Simulation summary

r²SCAN+rVV10 gives Y5As4Te (Immm) a B_0 of 81 GPa.
HSE06 gives irarsite (IrAsS) (P2_13) a N_v*K* for holes (HSE06) of 7.0, a smallest principal hole effective mass (HSE06) of 0.48 m0, a HSE06 hole effective mass along the heaviest direction of 0.48 m0, a smallest HSE06 direct gap between the top two valence bands near the band edge of 0.06 eV, an assured N_v*K* for holes (HSE06) of 7.0 and an assured m*_DOS,h (HSE06) of 1.77 m0.
Measurements on Sb2O3 (Fd-3m) find a band gap of 4.2 eV (senarmontite). r²SCANh gives antimony trioxide (Fd-3m) a computed energy band gap of 4.35 eV.
r2SCAN predicts that MgBe2 (P6/mmm) has a formation energy of 0.34 eV atom⁻¹.
r2SCAN gives AcNiZn2 (Cmcm) a magnetization M of 0.00 μ_B/atom.
r2SCAN predicts that ScCdIn2 (P4/mmm) has an electrical resistivity due to phonon scattering at 300 K in the direction of highest conductivity (r²SCAN plus any spin-orbit coupling correction) of 9.29 μΩ-cm.
HSE06 gives GeSiTe3 (R-3) a computed energy band gap of 2.27 eV.
r2SCAN gives Bi2Cu(SeO3)4 (P2_1/c) a mass density of 5.56 g/cm^3, an E_hull (compound itself excluded from the hull) of -3 meV atom⁻¹ and a cohesive energy of the solid of 3.76 eV atom⁻¹.